* Hg₃HfS₂Cl₆ (P2₁/c): r²SCAN+rVV10 modulus of the sulfur nuclear quadrupole coupling e²Qq/h 14.4 MHz, frequency of the uppermost S NQR line 7.24 MHz
* sodium chromium titanium selenide (Na₂CrTi₂Se₆) (P1̄): DFT-r2SCAN modulus of the chromium nuclear quadrupole coupling e²Qq/h 6.58 MHz, frequency of the uppermost Cr NQR line 3.51 MHz, zz component of the Ti electric-field-gradient tensor in its principal axis system 2.10 ×10²¹ V/m², electric field gradient asymmetry η at the titanium nucleus 0.86, modulus of the titanium nuclear quadrupole coupling e²Qq/h 12.5 MHz, frequency of the uppermost Ti NQR line 2.47 MHz